{"compound": "CaAlSi", "space_group": "P-6m2, no. 187", "method": "r²SCAN", "net moment [μB per atom]": 0.00}
{"compound": "Ca3TlN", "space_group": "P63/mmc, no. 194", "method": "r2SCAN+rVV10", "net moment [μB per atom]": 0.00}
{"compound": "SrBi7", "space_group": "Pm-3m, no. 221", "method": "r²SCAN", "net moment [μB per atom]": 0.00}
{"compound": "NaIn4Pb3", "space_group": "P-6m2, no. 187", "method": "r²SCAN", "net moment [μB per atom]": 0.00}
{"compound": "CoPtP", "space_group": "P4/nmm, no. 129", "method": "r²SCAN", "net moment [μB per atom]": 0.00}
{"compound": "ordered Hf0.25Zr0.5Ti0.25", "space_group": "P-6m2, no. 187", "method": "GGA-PBE", "net moment [μB per atom]": 0.00}
{"compound": "La2SnSbTe2", "space_group": "P-4m2", "method": "r2SCAN+rVV10", "net moment [μB per atom]": 0.00}
{"compound": "NaIn3Bi", "space_group": "P4mm, no. 99", "method": "r2SCAN+rVV10", "net moment [μB per atom]": 0.00}
{"compound": "K2Zr2Sn2O7", "space_group": "P-3, no. 147", "method": "r²SCAN", "net moment [μB per atom]": 0.00}
{"compound": "Na2ZnSiO4 (sodium zinc orthosilicate)", "space_group": "Pc, no. 7", "method": "r²SCAN", "net moment [μB per atom]": 0.00}
{"compound": "YIrC2", "space_group": "Amm2, no. 38", "method": "GGA-PBEsol", "net moment [μB per atom]": 0.00}
{"compound": "HfZrN2I2", "space_group": "Pmm2, no. 25", "method": "r2SCAN+D4", "net moment [μB per atom]": 0.00}
{"compound": "Ce2OsIr2Pd", "space_group": "C2/m, no. 12", "method": "GGA-PBE", "net moment [μB per atom]": 0.00}
{"compound": "RePS", "space_group": "P21/c, no. 14", "method": "r²SCAN", "net moment [μB per atom]": 0.00}
{"compound": "LiCoH3", "space_group": "Pm-3m, no. 221", "method": "GGA-PBE", "net moment [μB per atom]": 0.00}
{"compound": "Bi2InAlSe6", "space_group": "R3m, no. 160", "method": "r2SCAN+rVV10", "net moment [μB per atom]": 0.00}